First-principles data

3C-SiC [F-43m], interstitial Li, charge +1, no free-carrier scattering, 1e20 defects/cm³
functional: PBEsol (partly with r2SCAN force constants) + T-matrix and Boltzmann transport
remark: the same calculation in r2SCAN missed its lab check on dopants that give free carriers; the defect's scattering is probably a little low; may not be converged in the phonon mesh
lattice thermal conductivity at 300 K (with only the defect's force-constant change, as if it had no mass): 374 W/(m K)